compound  system  theory  energy relative to the unstrained cell [meV/atom]  mean in-plane stress, positive in tension [N/m]
CdZnCl4  sheet, +3.6% biaxial strain in its plane  DFT-LDA  15.65  1.700